* fully dehydroxylated α-quartz SiO2(0001) surface terminated by siloxane bridges, reaction MeOH → OMe* + H* (dissociative adsorption), lateral cell size 1.44 nm²: RPBE//r²SCAN+rVV10 (remark: not checked against measurements) reaction energy from the separated reactants to the product, at the best site found -0.39 eV
* hafnium dioxide (HfO2) (space group Pca21, No. 29), Lu dopant on a Hf site (LuHf), +1 charge state, S = 1, near-C1 symmetry: HSE06 hybrid DFT (remark: a lower, rearranged state exists; the electron may be partly the host's own) total net spin on hafnium atoms -0.08 electrons, total net spin on lutetium atoms 0.01 electrons, total net spin on oxygen atoms 2.07 electrons